Calculated properties

According to r²SCAN, PbCd4Te5 (space group Imm2) has an E_f of -0.49 eV/atom.